DFT results

| Formula | Space group | System | Method | Computed widest gap near the Fermi level [eV] | Computed gap between filled and empty levels [eV] |
|---|---|---|---|---|---|
| β-Y2Si2O7 | C2/m | Sn substituting for Si, 1 in 6 | evGW@r2SCAN | 7.359 | 7.359 |